Computed values

| formula | case | theory | remark | binding energy per atom against isolated adatoms (positive if bound) [eV] | energy to detach one atom as an isolated adatom [eV] | binding energy per atom against free atoms (positive if bound) [eV] |
|---|---|---|---|---|---|---|
| a 3-atom Co cluster on TiN(111), with a full layer of O in the places of the next N | lowest form found, unreacted with the surface | r2SCAN+rVV10 | this method missed its lab check; rests on an intact structure that is metastable against reacting with the surface; an idealized termination | -0.04 | 0.23 | 2.82 |